W at the (10-11)[1-210] symmetric tilt grain boundary in hcp Ru, substituting for Ru 2.3 Å from the boundary plane, one solute atom per 0.66 nm²
functional: r2SCAN
remark: this method missed its lab check
segregation energy relative to a substitutional site in bulk Ru (negative = favorable segregation): -0.05 eV